Calculated properties

Formula	Space group	Functional	Result
PbMgLa2O5	Immm	PBEsol	volume 14.9 Å³ per atom
Yb2AgAuIn4	Amm2	r²SCAN	a 7.511 Å; b-axis length 4.600 Å; c 10.81 Å; density 9.873 g/cm³; average nearest-neighbor distance 2.898 Å; minimum first-shell coordination distance d_min of Ag 2.827 Å